First-principles data

Formula  Case  Theory  Remark  Log10 of the uptake rate on TiSi2(001) over that on SiOCH (150 °C)
bare C54-TiSi2(001) versus methylated amorphous SiO2 (a model of SiOCH), with 2.8 Si-CH3 and 1.4 OH per nm²  initial uptake of tricarbonyl(trimethylenemethane)ruthenium after the inhibitor bis(dimethylamino)dimethylsilane (100 Pa; a layer with a one-molecule gap in each cell wherever it stays, which leaves SiOCH with none), gas-phase precursor at a pressure of 10 Pa  transition-state theory on rev-vdW-DF2//r2SCAN+rVV10 (no better than guessing on published processes)  this method missed its lab check on sticking probabilities; first steps on ideal surfaces, not a film's selectivity; one patch of a glass that a learned potential made; the slab has a lower form; the slab may have a lower form; this approach missed its lab check on selectivity; uptake on SiOCH may be too low; uptake on TiSi2(001) may be too high  11.3